DFT results

CaCoP2O7 (space group P21/c) by r2SCAN+U -> Co 3d orbital occupancy per atom 7.2, cobalt 3d band centre (filled states only, valence band top at zero) -2.30 eV, P 3p orbital occupancy per atom 1.1, phosphorus 3p band centre (filled states only, valence band top at zero) -5.83 eV, O 2p orbital occupancy per atom 5.1, oxygen 2p band centre (filled states only, valence band top at zero) -3.45 eV
K2Hg3V2O8(OH)2 (space group C2/m) by r2SCAN meta-GGA -> K 3p orbital occupancy per atom 6.0, potassium 3p band centre (filled states only, valence band top at zero) -11.88 eV, Hg 5d orbital occupancy per atom 9.8, mercury 5d band centre (filled states only, valence band top at zero) -5.31 eV, V 3d orbital occupancy per atom 3.0, vanadium 3d band centre (filled states only, valence band top at zero) -3.07 eV